Compound; Space group; Functional; Remark; Result
Ba2AuO2Cl; R-3m, no. 166; PET-MAD-S 1.6 (machine-learned potential); without LO-TO splitting; highest zone-center phonon 607 cm⁻¹
MgCdO2; I-42d; DFT-LDA; -; bulk modulus 123 GPa